DFT results

Crystal & Symmetry & measured & Method & Result \\
\hline
SrAl4 & I4/mmm & density = 2.948 g/cm³ (X-ray density) & r2SCAN & crystal density 2.92 g/cc; formation energy with respect to competing phases -76 meV per atom; atomisation energy per atom 3.49 eV per atom; DOS(E$_{F}$) 0.25 per eV per atom \\
BeSnF$_{4}$ & C222$_{1}$ & - & r2SCAN & crystal density 3.80 g/cc; formation energy with respect to competing phases 21 meV per atom; atomisation energy per atom 4.69 eV per atom \\
CaRh$_{2}$As$_{2}$ & I4/mmm & - & PBEsol & crystal density 7.50 g/cc; DOS(E$_{F}$) 0.67 per eV per atom \\
Sn$_{4}$Sb$_{5}$Te$_{3}$ & P$\bar{3}$m1 & - & r2SCAN+rVV10 & crystal density 6.74 g/cc; formation energy with respect to competing phases 40 meV per atom; atomisation energy per atom 3.05 eV per atom; DOS(E$_{F}$) 0.42 per eV per atom \\
NaCuAs & P63/mmc & - & PBE & crystal density 4.26 g/cc; formation energy with respect to competing phases 67 meV per atom; atomisation energy per atom 2.74 eV per atom; DOS(E$_{F}$) 0.71 per eV per atom \\
Ba$_{4}$Sb$_{2}$O & P4/nmm & - & r2SCAN & crystal density 5.24 g/cc; atomisation energy per atom 4.08 eV per atom \\
double perovskite Rb$_{2}$LiYBr$_{6}$ & - & Rb2LiYBr6 (phase not stated): density = 3.8 g/cm³ (Ce-doped) & r2SCAN & crystal density 3.76 g/cc; formation energy with respect to competing phases 9 meV per atom; atomisation energy per atom 3.56 eV per atom \\
Ba$_{2}$MgP$_{2}$ & Ibam & - & r2SCAN & crystal density 3.98 g/cc; formation energy with respect to competing phases -18 meV per atom; atomisation energy per atom 3.72 eV per atom \\
Na$_{4}$LiMg$_{2}$AlF$_{12}$ & P$\bar{1}$ & - & r2SCAN & crystal density 3.09 g/cc; formation energy with respect to competing phases 13 meV per atom; atomisation energy per atom 4.63 eV per atom \\
TaRuSb & F$\bar{4}$3m & - & r2SCAN & crystal density 11.51 g/cc; formation energy with respect to competing phases -150 meV per atom; atomisation energy per atom 6.06 eV per atom \\
LiAuF$_{4}$ & P4$_{2}$/m & - & r2SCAN+rVV10 & crystal density 5.68 g/cc; formation energy with respect to competing phases 57 meV per atom; atomisation energy per atom 3.37 eV per atom \\
SrCd2As2 & P-3m1 & - & r2SCAN+rVV10 & crystal density 6.03 g/cc; formation energy with respect to competing phases -93 meV per atom; atomisation energy per atom 2.93 eV per atom \\
Rb$_{2}$SrCd$_{2}$O$_{4}$ & C2/m & - & r2SCAN & crystal density 5.07 g/cc; formation energy with respect to competing phases -5 meV per atom; atomisation energy per atom 3.51 eV per atom \\
Be(BF$_{4}$)F & C2 & - & r2SCAN+rVV10 & crystal density 2.11 g/cc; atomisation energy per atom 5.30 eV per atom \\
AcOBr & P4/nmm & density = 7.9 g/cm³ (tetragonal, 298 K) & r2SCAN+D4 & crystal density 7.79 g/cc; formation energy with respect to competing phases -209 meV per atom \\
Zr$_{7}$O$_{9}$F$_{10}$ & Pbam & density = 4.59 g/cm³ (single crystal, X-ray density) & r2SCAN+rVV10 & crystal density 4.51 g/cc; formation energy with respect to competing phases 129 meV per atom; atomisation energy per atom 6.75 eV per atom \\
ThAu2 & P6/mmm & - & r2SCAN & crystal density 15.23 g/cc; formation energy with respect to competing phases -62 meV per atom; atomisation energy per atom 5.04 eV per atom; DOS(E$_{F}$) 0.53 per eV per atom \\
BaPaP$_{2}$ & R$\bar{3}$m & - & PBEsol & crystal density 6.76 g/cc; DOS(E$_{F}$) 0.99 per eV per atom \\
ScCl$_{3}$ & P6$_{3}$/mcm & ScCl3 (R-3): density = 2.38 g/cm³ & r2SCAN & crystal density 2.15 g/cc; formation energy with respect to competing phases 74 meV per atom \\
Ba$_{2}$Sn & Pnma & - & r2SCAN+rVV10 & crystal density 5.04 g/cc; formation energy with respect to competing phases -65 meV per atom; atomisation energy per atom 3.43 eV per atom \\
TlNi$_{2}$S$_{2}$ & I4/mmm & - & r2SCAN & crystal density 6.99 g/cc; formation energy with respect to competing phases 58 meV per atom; atomisation energy per atom 3.85 eV per atom; DOS(E$_{F}$) 0.75 per eV per atom \\
PdNb$_{2}$O$_{6}$ & Immm & - & r2SCAN & crystal density 5.84 g/cc; formation energy with respect to competing phases 97 meV per atom; atomisation energy per atom 6.06 eV per atom \\
Na$_{4}$Ti$_{11}$O$_{24}$ & Cmcm & - & r2SCAN & crystal density 3.53 g/cc; formation energy with respect to competing phases 7 meV per atom; atomisation energy per atom 6.32 eV per atom \\
ScInCl$_{6}$ & R3 & - & r2SCAN+rVV10 & crystal density 2.98 g/cc; formation energy with respect to competing phases 12 meV per atom; atomisation energy per atom 3.82 eV per atom \\